First-principles data

With r2SCAN meta-GGA, we obtain for TaN in P-62m (at 8 GPa) a relative volume variation of -2.309 %.